## Si₂₈B₆P₄O₇₅ model of BPSG with three B and two P for every 14 Si, reaction Si-O + H2S → Si-SH + H-O of one molecule with one Si-O bond, scission of a representative 1.62 Å bond, with 4 O around the attacked silicon and 2 Si subtending 136° at the leaving oxygen
rev-vdW-DF2 on r2SCAN+rVV10 geometries results
remark: not checked against measurements; the glass is a bond-switching model
energy of the molecule beside the bond before it reacts (relative to the free gas and the empty glass): 0.71 eV